TiN(100) with each replaced N exchanged for 3 F, 5.6 per nm², starting from the bare surface, recoil ejection of TiF from the surface, collective outward surface-normal kick of TiF, 1 Ti-N and 3 Ti-F substrate bonds, Ti 0.74 Å below the highest atom, 0.71 nm² cell, 0 K
functional: r2SCAN molecular dynamics
remark: not checked against measurements
outward kinetic energy left to the TiF once it has escaped (estimated after a recoil of 9.625 eV): 0.86 eV
outward kinetic energy left to the TiF once it has escaped (estimated after a recoil of 10.2 eV): 1.43 eV
outward kinetic energy left to the TiF once it has escaped (estimated after a recoil of 12.13 eV): 2.65 eV